## intermetallic Ta3Pt4 (#139)
DFT-r2SCAN results
average partial charge on tantalum by Bader partitioning: 1.36 e
average partial charge on platinum by Bader partitioning: -1.02 e

## intermetallic LiPtAl2 (#225)
DFT-r2SCAN results
average partial charge on lithium by Bader partitioning: 0.84 e
average partial charge on platinum by Bader partitioning: -4.44 e
average partial charge on aluminum by Bader partitioning: 1.80 e

## Rb2LiNp2S6 (rubidium lithium neptunium sulfide) (#12)
r²SCAN+rVV10 results
average partial charge on rubidium by Bader partitioning: 0.82 e
average partial charge on lithium by Bader partitioning: 0.91 e
average partial charge on neptunium by Bader partitioning: 2.04 e
average partial charge on sulfur by Bader partitioning: -1.11 e

## CaPaBr6 (calcium protactinium bromide) (#12)
r²SCAN+rVV10 results
average partial charge on calcium by Bader partitioning: 1.57 e
average partial charge on protactinium by Bader partitioning: 2.33 e
average partial charge on bromine by Bader partitioning: -0.65 e

## intermetallic La2PdSn6 (#38)
DFT-r2SCAN results
average partial charge on lanthanum by Bader partitioning: 1.45 e
average partial charge on palladium by Bader partitioning: -1.00 e
average partial charge on tin by Bader partitioning: -0.31 e

## Ba4BiAsI2 (#10)
r²SCAN+rVV10 results
average partial charge on barium by Bader partitioning: 1.34 e
average partial charge on bismuth by Bader partitioning: -1.79 e
average partial charge on arsenic by Bader partitioning: -1.90 e
average partial charge on iodine by Bader partitioning: -0.84 e

## Ag2PuCl6 (P42/mnm)
r²SCAN+U results
average partial charge on silver by Bader partitioning: 0.69 e
average partial charge on plutonium by Bader partitioning: 2.28 e
average partial charge on chlorine by Bader partitioning: -0.61 e

## Ca2PdIn3 (Pmm2)
DFT-r2SCAN results
average partial charge on calcium by Bader partitioning: 1.37 e
average partial charge on palladium by Bader partitioning: -1.10 e
average partial charge on indium by Bader partitioning: -0.55 e

## intermetallic Mg2Al (#63)
DFT-r2SCAN results
average partial charge on magnesium by Bader partitioning: 1.34 e
average partial charge on aluminum by Bader partitioning: -2.69 e

## cesium peroxodisulfate (#14)
DFT-r2SCAN results
average partial charge on cesium by Bader partitioning: 0.93 e
average partial charge on sulfur by Bader partitioning: 3.95 e
average partial charge on oxygen by Bader partitioning: -1.22 e

## intermetallic CaYBi (#139)
r²SCAN+rVV10 results
average partial charge on calcium by Bader partitioning: 1.35 e
average partial charge on yttrium by Bader partitioning: 0.72 e
average partial charge on bismuth by Bader partitioning: -2.08 e

## Ba6In2O (barium indium oxide) (#14)
DFT-r2SCAN results
average partial charge on barium by Bader partitioning: 1.01 e
average partial charge on indium by Bader partitioning: -2.12 e
average partial charge on oxygen by Bader partitioning: -1.49 e

## CaAlCmO4 (#107)
DFT-r2SCAN results
average partial charge on calcium by Bader partitioning: 1.58 e
average partial charge on aluminum by Bader partitioning: 2.59 e
average Bader charge of Cm: 2.07 e
average partial charge on oxygen by Bader partitioning: -1.56 e

## intermetallic YCu6Al6 (#71)
DFT-r2SCAN results
average partial charge on yttrium by Bader partitioning: 1.53 e
average partial charge on copper by Bader partitioning: -1.06 e
average partial charge on aluminum by Bader partitioning: 0.81 e

## CaIrPN (#129)
DFT-r2SCAN results
average partial charge on calcium by Bader partitioning: 1.52 e
average partial charge on iridium by Bader partitioning: -0.47 e
average partial charge on phosphorus by Bader partitioning: 1.01 e
average partial charge on nitrogen by Bader partitioning: -2.07 e

## intermetallic PtAg2Au4 (#12)
DFT-r2SCAN results
average partial charge on platinum by Bader partitioning: -0.16 e
average partial charge on silver by Bader partitioning: 0.24 e
average partial charge on gold by Bader partitioning: -0.08 e

## Na2Ca3Si6O16 (P-1)
DFT-r2SCAN results
average partial charge on sodium by Bader partitioning: 0.90 e
average partial charge on calcium by Bader partitioning: 1.64 e
average partial charge on silicon by Bader partitioning: 3.33 e
average partial charge on oxygen by Bader partitioning: -1.67 e

## strontium bromate (#9)
DFT-r2SCAN results
average partial charge on strontium by Bader partitioning: 1.72 e
average partial charge on bromine by Bader partitioning: 2.16 e
average partial charge on oxygen by Bader partitioning: -1.01 e

## intermetallic Ba3Mg7In2 (#10)
DFT-r2SCAN results
average partial charge on barium by Bader partitioning: 1.11 e
average partial charge on magnesium by Bader partitioning: 0.30 e
average partial charge on indium by Bader partitioning: -2.70 e

## intermetallic Ba6Ag5Sn (#71)
DFT-r2SCAN results
average partial charge on barium by Bader partitioning: 1.15 e
average partial charge on silver by Bader partitioning: -1.06 e
average partial charge on tin by Bader partitioning: -1.62 e

## Mn4Ta2O9 (manganese tantalum oxide) (#165)
r²SCAN+U results
average partial charge on manganese by Bader partitioning: 1.55 e
average partial charge on tantalum by Bader partitioning: 2.95 e
average partial charge on oxygen by Bader partitioning: -1.35 e

## La4SnBi2Se (P2/m)
r²SCAN+rVV10 results
average partial charge on lanthanum by Bader partitioning: 1.55 e
average partial charge on tin by Bader partitioning: -1.71 e
average partial charge on bismuth by Bader partitioning: -1.53 e
average partial charge on selenium by Bader partitioning: -1.41 e

## intermetallic Ba7Pd2In2 (#65)
DFT-r2SCAN results
average partial charge on barium by Bader partitioning: 0.96 e
average partial charge on palladium by Bader partitioning: -1.78 e
average partial charge on indium by Bader partitioning: -1.58 e

## PtSbP (P213)
DFT-r2SCAN results
average partial charge on platinum by Bader partitioning: -0.55 e
average partial charge on antimony by Bader partitioning: 0.74 e
average partial charge on phosphorus by Bader partitioning: -0.19 e